First-principles data

The etch step (*GeH)(*Si)2Si(OH) + HF(g) → (*Si)2SiF(OH) + *GeH2 (HF breaking the Si-Ge dimer bond) on Si0.5Ge0.5(100) with mixed Si-OH/Ge-H dimer termination, on alternate sides of the row (initial Si coordination: O at 1.66, Si at 2.35, Si at 2.37, Ge at 2.47 Å, lateral cell area 1.22 nm²) was studied in transition-state theory on HSE06-D3(BJ)//r2SCAN+rVV10 (remark: r2SCAN+rVV10 missed its lab check on barriers; one random arrangement of the alloy), where its log10 of the rate of crossing the barrier in s⁻¹ (from the gas at 1 Torr, per free site, 250 °C) equals -7.1, its log10 of the rate of crossing the barrier in s⁻¹ (from the gas at 1 Torr, per free site, 600 °C) equals -3.0, its log10 of the rate constant of crossing the barrier in s⁻¹ (from the adsorbed state, 25 °C) equals -14.8, its log10 of the rate constant of crossing the barrier in s⁻¹ (from the adsorbed state, 250 °C) equals -2.9 and its log10 of the rate constant of crossing the barrier in s⁻¹ (from the adsorbed state, 600 °C) equals 3.4.

An In atom (bonded to 5 O; 3.60 Å from the defect) at an O vacancy with one H 2.7 Å away (charge -1; as H on metal; the missing O was bonded to 3 In and 1 Zn; the metals nearest to the vacant site are In at 1.5 Å, In at 2.1 Å, Zn at 2.2 Å, In at 2.4 Å and In at 3.7 Å) in In-Zn-O in the amorphous phase (In:Zn at. ratio 2:1) was studied in HSE06 on r2SCAN geometries (remark: such values missed their lab check, which had only other elements; a learned potential made the glass; it may ionize in a larger cell; metals trap two of the electrons, and in HSE06 such forms are almost never as stable as charge +1), where its quadrupole coupling C_Q of ¹¹⁵In equals 296 MHz.

A Ga atom (bonded to 4 O; 3.72 Å from the defect) at interstitial H (charge +1; as a hydroxyl; nearest metals Ga at 2.4 Å, Zn at 2.4 Å, Ga at 2.7 Å, Ga at 2.7 Å and Zn at 2.9 Å) in Ga-Zn-O in the amorphous phase (Ga:Zn at. ratio 1:1) was studied in r2SCAN (remark: not checked against measurements; a learned potential made the glass; includes a lasting rearrangement of the glass; without the cell's charged background, about 0.2 eV higher per unit of positive charge; with the core hole its sign may differ), where its initial-state Ga 1s binding-energy shift (relative to its element's mean in the defect-free film) equals 0.16 eV and its initial-state Ga 1s binding-energy shift (relative to the same atom without the defect) equals 0.04 eV.

Ta(CH3)3Cl2* → Ta(CH3)2Cl2* + CH3* on Al3Ta(110) with Al termination and a C2H5 precoverage of 5.0 per nm² (slab cell with a surface area of 1.4 nm²) was studied in harmonic transition-state theory on RPBE//rev-vdW-DF2 (remark: the barrier may be too high, as the path starts above the reactants' lowest state; a lower path may have been missed; may be too fast, as any rise to the separated fragments isn't counted; DFT didn't follow the whole path), where its log10 of the reaction probability per collision from the gas (300 °C, if the layer doesn't block it) equals -27.9.

A Bi-on-S substitution in ordered GeSe0.75S0.25 (P-1) (alloy with ordered site occupancies) was studied in DD-RSH-CAM, where its distance from the Bi atom to its nearest neighbour, Ge (charge +1) equals 2.79 Å, its displacement of the Bi atom from the lattice site (charge +1) equals 0.44 Å, its distance from the Bi atom to its nearest neighbour, Ge (charge 0) equals 2.78 Å, its displacement of the Bi atom from the lattice site (charge 0) equals 0.18 Å, its distance from the Bi atom to its nearest neighbour, Ge (charge -1) equals 2.77 Å and its displacement of the Bi atom from the lattice site (charge -1) equals 0.25 Å.

Within DD-PBE0 on r2SCAN geometries, a single interstitial Bi atom in a-La2O3 (cell average, taking the minimum-energy configuration from each cell) (remark: not checked against measurements; a learned potential made the glass; this method may prefer other sites) is found to have a transition level above valence band (+3/+1) of 2.65 eV and a transition level above valence band (+1/-1) of 3.23 eV.

the intermediate in the aqueous oxidation of the Si-Si bond of SiH2(SiH3)-SiH3 (a cluster model of silicon) by HO2⁻ (2 further explicit waters, etchant at 1 mol/L, multistep oxidation; at this point: with the bond whole) was studied in B3LYP-D4/C-PCM, where its Si-Si distance (bond to the leaving group) equals 2.374 Å.

the reaction Al(N(CH3)2)F2* → Al(N(CH3)2)F* + F* on Al-terminated D023-ZrAl3(110) was studied in rev-vdW-DF2, where its Al-F distance in the transition state (breaking bond) equals 3.26 Å, its magnitude of the transition state's imaginary frequency (rigid slab) equals 77 cm-1, its net Bader charge on the adsorbate in the transition state equals -1.46 e and its zero-point correction to the forward barrier equals -0.02 eV.

Within r2SCAN+rVV10, a single Cr adatom on Cu(111) is found to have a distance to the nearest Cu atom (at its lowest site) of 2.53 Å, a height above the clean surface's outermost atom (at its lowest site) of 2.03 Å, a Bader charge (at its lowest site) of 0.53 e, a magnitude of its Hirshfeld spin moment (at its lowest site) of 4.62 μB and an energy in the hcp hollow less that in the fcc hollow of 0.009 eV.

Within HSE06, Cl on O's site next to Li on Ga's site in beta-Ga2O3 (C2/m) (charge +1, spin 1, on the Ga site with 4 O at a mean 1.84 Å and the O site with 3 Ga at a mean 1.91 Å, about Cs symmetry, nucleus: Ga with 4 O at 1.83 to 1.86 Å, 3.19 Å from the atom with the most spin, mean of 2 alike) is found to have a quadrupole coupling eQVzz/h of ⁶⁹Ga of 18.0 MHz, a field-gradient asymmetry η of 0.77, a net spin on the atom (in its Voronoi cell) of -0.003 electrons, a net s spin on the atom (in its PAW sphere) of -0.001 electrons, a net p spin on the atom (in its PAW sphere) of -0.002 electrons and a net d spin on the atom (in its PAW sphere) of 0.001 electrons.

Within PBEsol, the band of the Si-O stretch of OH bonded to Si (mixed with the motion of the slab's own bonds; 3 modes per cell) at the reacting site after the step Hf-O-H* + ZnEt2 → Hf-O-ZnEt* + C2H6 (earlier: HfCl4 binds at O-H and loses Cl as HCl, then H2O replaces the grafted group's Cl with OH, releasing HCl (three times)) on low-cristobalite SiO2(101) (single-silanol coverage: 4.9 nm⁻²) (1.6 nm² per periodic cell) (remark: not checked against measurements; another conformer than in r2SCAN+rVV10; the product may have lower forms) is found to have an infrared intensity (per cell, field normal to the surface) of 140 km/mol.

Within HSE06, a N-on-O substitution paired with a B-on-Si substitution in zircon-type HfSiO4 (charge +3, spin 1/2, about C1 symmetry, nucleus: O with 1 N at 1.17 Å and 2 Hf at 2.43 to 2.59 Å, 1.17 Å from the atom with the most spin) is found to have a net p spin on the atom (in its PAW sphere) of 0.154 electrons.

the bond-breaking step SiH4* → SiH3* + H* on iodine-precovered molybdenum (321), 6.3 I nm⁻² (slab cell with a surface area of 1.11 nm²) was studied in RPBE//rev-vdW-DF2 (remark: an adsorbed state may be short-lived; it may split as it lands), where its activation barrier from the adsorbed reactant equals 0.02 eV.

A Zr-on-Hf substitution paired with a Ba-on-Hf substitution in baddeleyite-type HfO2 (charge -1, spin 1/2, about C1 symmetry, nucleus: Hf with 7 O at 1.98 to 2.31 Å, 2.29 Å from the atom with the most spin) was studied in DD-PBE0 on HSE06 geometries (remark: this charge is never the stable one; the isotropic part lacks core polarization), where its isotropic ¹⁷⁷Hf hyperfine coupling a equals -19.3 MHz and its axial ¹⁷⁷Hf hyperfine coupling b (A∥ = a + 2b) equals -0.62 MHz.

Within r2SCAN on HSE06 geometries, a C self-interstitial paired with a S-on-C substitution in 4H-SiC (4H polytype, charge +1, spin 1/2, on the hexagonal site of C, about C1 symmetry, nucleus: C with 1 C at 1.42 Å and 2 Si at 1.73 to 1.97 Å, part of the defect and with the most spin) (remark: in a test radical the isotropic part was over 25% off the all-electron value) is found to have an isotropic ¹³C hyperfine coupling a of 79.5 MHz and an axial ¹³C hyperfine coupling b (A∥ = a + 2b) of 50.6 MHz.

Within ωB97M-V/SMD//B3LYP-D4, aqueous Si-O hydrolysis of low-k OSG (cluster model Si(CH3)2F-OSiH3) (in neat water with 3 additional explicit waters, associative route) (remark: this method missed its lab check; no saddle was found, so a constrained structure stands in for it) is found to have an electronic energy of the first transition state relative to the separated reactants (Si-O forms) of 41.5 kJ/mol.

Within RPBE on r2SCAN geometries, Cd diffusion by exchange with a vacancy in Ni3Si (Pm-3m) (Ni sublattice, paired with V_Ni, rich limits at the elemental references or the onset of spontaneous vacancy formation, other compounds not considered) (remark: the same calculation in r2SCAN missed its lab check; an upper bound; diffusion in real samples may be far faster) is found to have an activation energy of diffusion with equilibrium vacancies (Ni-rich) of 2.09 eV and an activation energy of diffusion with equilibrium vacancies (Si-rich) of 1.53 eV.

The band of the C-C stretch of CH bonded to two C and Ru (the higher in wavenumber of 2 such; 2 modes per cell) at the reacting site after the step RuCp2 → Ru(C5H5)* + C5H5* on pristine Ir(111) (1.0 nm² per periodic cell) was studied in rev-vdW-DF2 (remark: not checked against measurements; the product may have lower forms), where its infrared intensity (per cell, field normal to the surface) equals 0.3 km/mol.

The (011) surface of TiSi (Pnma) (FeB-type structure, axes b < c < a, 17.6 Å slab, relaxed in the 1×1 cell, cut between atomic planes 0.62 Å apart, with Si outermost on both sides) was studied in r2SCAN (remark: r2SCAN probably overstates the clean faces' magnetism), where its work function equals 4.60 eV.

Within r2SCAN, a single interstitial Ge atom in a-Ta4N (initial guess: largest voids, structure relaxed, mean across sites) (remark: a learned potential made the glass) is found to have a Bader charge of Ge (at the easiest hop's saddle) of -1.15 e, a Bader volume of Ge (at the easiest hop's saddle) of 18.8 Å³, a magnetic moment of Ge (at the easiest hop's saddle) of 0 μB and a distance from Ge to its nearest atom (at the easiest hop's saddle) of 2.51 Å.

An Er-on-B substitution in c-BN (using elemental reference phases for the atomic chemical potentials) was studied in HSE06 (remark: the guest's 4f shell is frozen; not checked against measurements), where its formation energy with Fermi level at valence band top (charge +1) equals 9.33 eV.

Within harmonic transition-state theory on RPBE//rev-vdW-DF2, CH2C(O)CHCC* + O* -> CHC(O)CHCC* + OH* on Rh (100) (remark: the barrier may be too low, as DFT didn't follow the whole path) is found to have a log10 of the forward rate constant in s⁻¹ (200 °C, per site at unit coverages) of -3.5, a log10 of the forward rate constant in s⁻¹ (300 °C, per site at unit coverages) of -0.8, a log10 of the forward rate constant in s⁻¹ (400 °C, per site at unit coverages) of 1.1 and a log10 of the backward rate constant in s⁻¹ (300 °C, per site at unit coverages) of 1.9.

Within r2SCAN with HSE06 band edges, a Pt interstitial in zincblende AlP (F-43m) (remark: a lower state may be missing) is found to have a zero phonon line (electron capture at charge +1) of 1.65 eV, a relaxation energy (electron capture at charge +1) of 0.30 eV, a mean phonon energy (electron capture at charge +1) of 41 meV, a lower bound on the Huang Rhys factor (electron capture at charge +1) of 7.4, a classical barrier to nonradiative capture (electron capture at charge +1) of 1.49 eV and an emission width at 300 K (electron capture at charge +1) of 0.32 eV.

Within G0W0@ωB97X-D3(BJ)//ωB97X-D3(BJ), gaseous Ti(OH)4 (name: tetrahydroxotitanium) (remark: not checked against measurements) is found to have a binding energy of occupied level 1 (counted from the highest, with levels of like energy grouped) of 11.6 eV, a binding energy of occupied level 2 (counted from the highest, with levels of like energy grouped) of 12.3 eV, a binding energy of occupied level 3 (counted from the highest, with levels of like energy grouped) of 12.7 eV, a binding energy of occupied level 4 (counted from the highest, with levels of like energy grouped) of 13.0 eV, a binding energy of occupied level 5 (counted from the highest, with levels of like energy grouped) of 16.7 eV and a binding energy of occupied level 6 (counted from the highest, with levels of like energy grouped) of 30.3 eV.